Computed values

Crystal & Symmetry & System & Theory & Result \\
\hline
ScAlO$_3$ (scandium aluminate) & #185 & (11$\bar{2}$0) face & DFT (r2SCAN) & surface energy 1.23 J/m2 \\
CaAl$_3$SiCON$_3$ & #160 & - & DFT (r2SCAN) & density 3.28 g/cm³; cohesive energy 5.84 eV/atom \\
Bi$_3$Mg$_2$Sb$_3$O$_{14}$ & #1 & - & DFT (r2SCAN) & density 7.36 g/cm³; energy above competing phases -5 meV/atom; cohesive energy 4.38 eV/atom \\
ScGa$_2$RhO$_6$ & #8 & - & DFT (r2SCAN) & formation energy -2.21 eV/atom \\